Simulation summary

According to r2SCAN meta-GGA, orthorhombic K2PdO2 (Immm) has an elastic constant C44 of 2.0 GPa, an elastic constant C55 of 22.1 GPa and an elastic constant C66 of 36.5 GPa.
At the r2SCAN meta-GGA level, Ni4PdN (C2/c) shows a mean Bader charge on nickel atoms of 0.36 e, a mean Bader charge on palladium atoms of -0.32 e and a mean Bader charge on nitrogen atoms of -1.13 e.
According to r2SCAN meta-GGA, tetragonal La5Au (P4/mmm) has a wavelength at the reflectance minimum of 580 nm and a R_min at the reflectivity dip of 61 %.
According to r2SCAN+rVV10, monoclinic C7H4CoO2S (C2/c) has a hole effective mass along b of 5.7 m_0 and a mh* (∥ c) of 6.3 m_0.
According to r2SCAN+U, Tl3NpBr6 (P21/c) has a local magnetic moment on Np of 3.77 μB.
According to r2SCAN meta-GGA, monoclinic Pd2Pt3Sb2 (C2/m) has a Vzz(Pd) of -4.71 ×10²¹ V/m², a Pd-site field-gradient asymmetry parameter of 0.56, a magnitude of the Pd quadrupole coupling constant of 75.1 MHz, a position of the highest-frequency peak in the palladium NQR spectrum of 21.4 MHz, a Vzz(Sb) of -2.88 ×10²¹ V/m² and a Sb-site field-gradient asymmetry parameter of 0.50.
At the r2SCAN meta-GGA level, CaPtAs (I41md) shows a bulk modulus K of 95 GPa.
According to r2SCAN meta-GGA, hexagonal YbNi2Ge (P63/mmc) has a reflectivity for light of wavelength 450 nm of 43 %, a reflectivity for light of wavelength 550 nm of 48 %, a reflectivity for light of wavelength 633 nm of 57 % and a reflectivity for light of wavelength 650 nm of 60 %.
At the r2SCAN meta-GGA level, orthorhombic Ca2MnCrN4 (Pmmn) shows a cell volume per atom of 13.3 Å³ per atom.
According to r2SCAN+U, Cd2FeSbO6 (R3) has an electron band mass of 0.29 m_0.
At the r2SCAN meta-GGA level, tetragonal Pd7ZnSb2Te2 (I4/mmm) shows a width of the hyperbolic region of 0.00 eV and an average interband ε₂ between 800 and 2500 nm of 42.
At the r2SCAN meta-GGA level, orthorhombic LaY2Pd (Pnma) shows a Vzz(Pd) of 15.0 ×10²¹ V/m², a Pd-site field-gradient asymmetry parameter of 0.51, a magnitude of the Pd quadrupole coupling constant of 240 MHz and a position of the highest-frequency peak in the palladium NQR spectrum of 68.7 MHz.